At the r2SCAN+U+rVV10 level, VAlInCl6 [P-31c] shows an energy separation to the next valence band of the same spin of 0.00 eV.
At the r2SCAN+U level, V2HfSr3O9 [C2] shows an energy separation to the next valence band of the same spin of 0.00 eV.
According to r2SCAN+rVV10, NpBa3S6 [R-3c] has an energy separation to the next valence band of the same spin of 0.14 eV.
At the r2SCAN+U level, Mn3Ag2Cl8 [R-3m] shows an energy separation to the next valence band of the same spin of 0.00 eV.
According to r2SCAN+U, VFe3Li2O8 [R-3m] has an energy separation to the next valence band of the same spin of 0.17 eV.
At the r2SCAN+U level, VYNa2F8 [Cmmm] shows an energy separation to the next valence band of the same spin of 0.42 eV.
At the r2SCAN meta-GGA level, CrMgYS4 [Imma] shows an energy separation to the next valence band of the same spin of 0.00 eV.
According to r2SCAN+U, PaInMnO6 [P312] has an energy separation to the next valence band of the same spin of 0.12 eV.